Computed values

With DFT-PBEsol, we obtain for K3InI4 [I4/mmm, no. 139] (+1% [100] uniaxial strain) an energy difference ΔE with respect to the unstrained lattice of 0.411 meV/atom and a uniaxial stress σ (positive in tension) of 0.306 GPa. With DFT (LDA), we obtain for CaO3 [Aea2, no. 41] a polycrystalline shear wave velocity of 3.029 km s⁻¹ and a Debye temperature from elastic constants of 452.0 K. With DFT-r2SCAN, we obtain for Sr3PbS4 [P4/mmm, no. 123] a theoretical energy band gap of 1.73 eV. Calculations on K4HClBr2 [P2/m, no. 10] (+0.75% biaxial strain parallel to (001)) with PBEsol+D3 yield an energy difference ΔE with respect to the unstrained lattice of -0.004 meV/atom and an avg. in-plane stress (+ = tension) of 0.166 GPa. With DFT-PBEsol, we obtain for Hf3ZrO [Pm-3m] a heat of formation of -1.10 eV per atom. Calculations on Mo3RuCN3 [Pm, no. 6] with SevenNet-0 (machine-learned potential) (remark: doubtful: the cell is unstable against strain in DFT) yield a bulk modulus B_0 of 249 GPa. With vdW-DF3-opt2, we obtain for NbTi2C2N [P3m1, no. 156] an average volume per atom of 10.3 A^3/atom. With DFT-HSE06, we obtain for Ca2HgZnS4 [R3m, no. 160] an average volume per atom of 26.8 A^3/atom.